Simulation summary

| formula | method | unrelaxed W_sep [J m-2] | monolayer–substrate separation [Å] | WF of the contact [eV] | vacuum level shift on adding the 2D layer [eV] |
|---|---|---|---|---|---|
| single-layer BiOBr in contact with Ir (100) | r²SCAN+rVV10 | 0.789 | 2.57 | 5.74 | -1.17 |